rev-vdW-DF2 predicts that a 2D form of WTe2 (P-6m2) (3L) has an ionization potential (IP) of 4.75 eV.
GGA-PBEsol predicts that a slab model of the (110) surface of InP (ca. 10 Å thick) has an ionization potential (IP) of 5.19 eV.